Simulation summary

- α-cristobalite SiO2(101) with 4.9 single silanols per nm², reaction O-H* + AlCl3 → O-AlCl2* + HCl (first ligand exchange), 1.63 nm² cell: ωB97M-V//r2SCAN+rVV10 (remark: not checked against measurements) adsorption energy before reaction, E(adsorbed) − E(separated) -1.68 eV, reaction energy ΔE, separated reactants → separated products -1.33 eV, product-complex energy relative to the separated reactants (products adsorbed, not yet desorbed) -1.65 eV, desorption energy of the gaseous product 0.32 eV
- gas-phase reaction CH3C(CH2)OH → CH2CCH2 + H2O: ωB97M-V//PBE0-D3(BJ) (remark: not checked against measurements) reaction enthalpy at 298 K 119.5 kJ mol⁻¹
- H/Ge(001)-(2×1), reaction H* + H* → H2(g) (recombinative desorption) at the two atoms of one dimer (Ge-H and Si-H), in-plane supercell area 2.56 nm²: r2SCAN+rVV10 (remark: this method missed its lab check on barriers; a higher saddle may lie on the way; other bonds change too; the surface rearranged as it relaxed) energy barrier 2.22 eV, reverse barrier from the adsorbed products 0.51 eV
- gas-phase dissociation SnCl3(NHMe)⁺ → SnCl2(NHMe) + Cl⁺: ωB97M-V//ωB97X-D3(BJ) (remark: not checked against measurements; the ion is at best metastable) ΔE_diss(0 K) 7.71 eV